Computed values

Formula  Case  Functional  Remark  Result
SiF₂O(SiH₂O)₂ ring + HF₂⁻ reaction (aqueous, Si-O cleavage at SiF₂-O, strained SiO₂ cluster model)  3 added explicit waters, c(etchant) = 1 mol/L, along the associative path  ωB97M-V/SMD//B3LYP-D4  this method missed its lab check  overall free-energy barrier ΔG‡ (25 °C, largest climb from the reactants or any earlier minimum) 18.1 kJ mol⁻¹; common logarithm of the transition-state theory (TST) rate per bond per second in 1 molar etchant at 25 °C 9.6; log10 k_Eyring (second order, per bond, k in L mol⁻¹ s⁻¹, dilute limit, 25 °C) 9.6
Si-O bond breaking by HF(aq) in SiO₂ modeled as a Si(OH)₃-OSi(OH)₃ cluster  3 added explicit waters, c(etchant) = 1 mol/L, along the associative path  ωB97M-V/SMD//B3LYP-D4  this method missed its lab check  overall free-energy barrier ΔG‡ (25 °C, largest climb from the reactants or any earlier minimum) 58.3 kJ mol⁻¹; common logarithm of the transition-state theory (TST) rate per bond per second in 1 molar etchant at 25 °C 2.6; log10 k_Eyring (second order, per bond, k in L mol⁻¹ s⁻¹, dilute limit, 25 °C) 2.6
aqueous Hf–N bond cleavage by HF and H₃O⁺ in the Hf(OH)₃-NHHf(OH)₃ cluster model of an oxidized hafnium nitride surface  1 M pre-complexed etchant, +3 explicit H2O, new metal-ligand bond forms first  r²SCAN-D4/SMD//B3LYP-D4  this method missed its lab check; rough, as its top isn't a saddle; the metal has fewer neighbors than in many solids, so may react far more easily than its film; the metal may hold too few waters; ωB97M-V's barriers on metals are below measured ones; forms with a further bridge, which can be much lower, were left out  overall free-energy barrier ΔG‡ (25 °C, largest climb from the reactants or any earlier minimum) 61.7 kJ mol⁻¹; log10 of the per-bond transition state theory rate in s⁻¹ at 25 °C with 1 M preformed etchant complex 2.0
H₃O⁺-assisted Si–O bond cleavage by HF in the low-k organosilicate cluster model Si(OSiH₃)₂(CH₃)-OSiH₃ in aqueous solution  direct mechanism with no adduct intermediate, 3 additional explicit waters, preformed etchant complex at 1 mol/L  ωB97M-V/SMD//B3LYP-D4  this method missed its lab check  overall free-energy barrier ΔG‡ (25 °C, largest climb from the reactants or any earlier minimum) 82.6 kJ mol⁻¹; log10 of the per-bond transition state theory rate in s⁻¹ at 25 °C with 1 M preformed etchant complex -1.7
aqueous-phase oxidation of SiH₂(OH)-SnH₃ (a model cluster for SiGeSn) with H₂O₂ at the Si-Sn bond  3 additional explicit water molecules, 1 M etchant, stepwise oxidation  DLPNO-CCSD(T)/CBS//B3LYP-D4 plus ωB97M-V/SMD solvation  this method missed its lab check; a lower path may exist  overall free-energy barrier ΔG‡ (25 °C, largest climb from the reactants or any earlier minimum) 88.0 kJ mol⁻¹; common logarithm of the transition-state theory (TST) rate per bond per second in 1 molar etchant at 25 °C -2.6
Si-Cl acid hydrolysis of Si(SiH₃)₃-Cl with H₃O⁺ (halogen-etched Si cluster model, aqueous)  3 added explicit waters, c(etchant) = 1 mol/L, along the associative path  ωB97M-V/SMD//B3LYP-D4  this method missed its lab check; probably too high, as the hydronium must stay beside the bond  overall free-energy barrier ΔG‡ (25 °C, largest climb from the reactants or any earlier minimum) 78.2 kJ mol⁻¹; common logarithm of the transition-state theory (TST) rate per bond per second in 1 molar etchant at 25 °C -0.9; log10 k_Eyring (second order, per bond, k in L mol⁻¹ s⁻¹, dilute limit, 25 °C) -0.9
Si-N bond breaking in silicon nitride (modeled by the cluster Si(NH₂)₃-N(SiH₃)₂) by an aqueous HF/HOAc etchant  explicit solvation by 3 extra waters, 1 molar etchant in preassociated form, associative channel, distinct from the lowest channel identified  LC-ωPBE-D3(BJ)/SMD//B3LYP-D4  this method missed its lab check; ωB97M-V's Si-N barriers are far below those from measured etch rates  overall free-energy barrier ΔG‡ (25 °C, largest climb from the reactants or any earlier minimum) 88.7 kJ mol⁻¹
hydrolysis of the Ge–Si bond in the SiGe cluster model GeH₂(OH)-SiH₃ by H2O in aqueous solution  neat H₂O, 3 added explicit H₂O, direct route other than the lowest-lying one located, no intermediate adduct  ωB97M-V/C-PCM//B3LYP-D4  this method missed its lab check; ωB97M-V's barriers for Ge and SiGe are far above those from measured etch rates  overall free-energy barrier ΔG‡ (25 °C, largest climb from the reactants or any earlier minimum) 182.4 kJ mol⁻¹
aqueous cleavage of the B-O bond of B(OH)2-OSi(OH)3 (a cluster model of borosilicate glass) by water (helped by F⁻)  3 added explicit waters, c(etchant) = 1 mol/L, along the associative path  ωB97M-V/SMD//B3LYP-D4  this method missed its lab check  overall free-energy barrier ΔG‡ (25 °C, largest climb from the reactants or any earlier minimum) 41.3 kJ mol⁻¹; common logarithm of the transition-state theory (TST) rate per bond per second in 1 molar etchant at 25 °C 5.6; log10 k_Eyring (second order, per bond, k in L mol⁻¹ s⁻¹, dilute limit, 25 °C) 5.6
aqueous cleavage of the Si-H bond of Si(SiH3)3-H (a cluster model of silicon) by HO2⁻ (keeping its O-O bond)  3 added explicit waters, c(etchant) = 1 mol/L, along the associative path  ωB97M-V/C-PCM//B3LYP-D4  this method missed its lab check  overall free-energy barrier ΔG‡ (25 °C, largest climb from the reactants or any earlier minimum) 76.7 kJ mol⁻¹; common logarithm of the transition-state theory (TST) rate per bond per second in 1 molar etchant at 25 °C -0.7
hydrolysis of the Si–O bond in the SiO₂ cluster model Si(OH)₂F-OSiH₃ by H2O in aqueous solution  associative route in pure H₂O, 3 explicit waters in addition to the reactants  PBE0-D3(BJ)/SMD//B3LYP-D4  this method missed its lab check  overall free-energy barrier ΔG‡ (25 °C, largest climb from the reactants or any earlier minimum) 53.8 kJ mol⁻¹; log10 of the reaction rate per bond in 1/s from the Eyring equation for pure water at 25 °C 3.4
aqueous cleavage of the Si-N bond of Si(OH)3-NH2 (a cluster model of silicon nitride) by water (helped by NH4⁺)  3 additional explicit H₂O, etchant at 1 mol L⁻¹, alternative pathway (associative) rather than the lowest found  PBE0-D3(BJ)/SMD//B3LYP-D4  this method missed its lab check; a structure keeps a stray imaginary mode; ωB97M-V's Si-N barriers are far below those from measured etch rates  overall free-energy barrier ΔG‡ (25 °C, largest climb from the reactants or any earlier minimum) 44.0 kJ mol⁻¹